Simulation summary

[r2SCAN] Rh3B2 [R-3c]: ρ = 9.96 g/cc, energy relative to the most stable decomposition products = 48 meV per atom, atomization energy per atom = 6.07 eV/atom, density of states at the Fermi level = 0.67 per eV per atom